Simulation summary

Calculations on the etch step (*Si)SiH2F + H2O(g) → *SiH + SiH2F(OH)(g) (H2O breaking the last Si-Si back bond) on Si(111), with one H on each top Si atom (1.15 nm² cell) with RPBE//r²SCAN+rVV10 (remark: r2SCAN+rVV10 missed its lab check on barriers) yield an activation energy Ea with respect to the adsorbed reactant state of 1.20 eV, an energy of the transition state with respect to the infinitely separated reactants of 1.27 eV, a reverse barrier from the adsorbed products of 2.10 eV and an overall Ea (max. rise from any state to a later one, incl. desorption) of 1.27 eV. Calculations on the etch step (*O)3SiF + H2O(g) + H2O(g) → (*O)2SiF(OH) + *OH + H2O(g) (H2O breaking the Si-O back bond, with a second H2O as the proton's relay) on α-cristobalite SiO2(101) with 4.9 single silanols per nm² (1.63 nm² cell) with rev-vdW-DF2//r²SCAN+rVV10 (remark: r2SCAN+rVV10 missed its lab check on barriers) yield an activation energy Ea with respect to the adsorbed reactant state of 1.34 eV, an energy of the transition state with respect to the infinitely separated reactants of 0.20 eV and a reverse barrier from the adsorbed products of 0.23 eV.